[PW91] MoSe2, atomically thin sheet, uniaxial strain εyy = +1.2%, y in-plane and ⊥ shortest lattice vector: electron band mass = 0.51 m_0
[PW91] Ba2LaSbO6 [C2/m], at 3 GPa: theoretical band-gap energy = 3.36 eV
[TPSS] TiTa2NbO8 [Immm], at 2 GPa: electronic density of states near the Fermi level (within about 0.4 eV) = 0.513 states/eV per atom
[PBE] ZrFe6Si6 [Cmmm, No. 65], +0.75% strain applied along the [1-100] axis (remark: doubtful): volume = 12.5 Å3/atom
[PBE] Sc7InN8 [C2/m], +1% biaxial strain in the (010) plane: hole effective mass mh* harmonically averaged over directions = 0.389 m_0, energy difference ΔE with respect to the unstrained lattice = 3.130 meV atom⁻¹, mean in-plane stress σ∥ (positive = tensile) = 4.233 GPa
[BLYP] Ba2ZnTeO6 [Fm-3m, No. 225], +2% (001) biaxial strain, out-of-plane dimension fixed (remark: doubtful): hole effective mass mh* harmonically averaged over directions = 1.292 m_0
[revPBE] Cs2CdSnBr5Cl [Amm2], at 4 GPa: theoretical Eg^dir = 1.245 eV
[MACE-MPA-0 (machine-learned potential)] ZrHf2NbSi4 [Pmmm, No. 47] (remark: without LO-TO splitting): highest Γ-point phonon frequency = 371 cm-1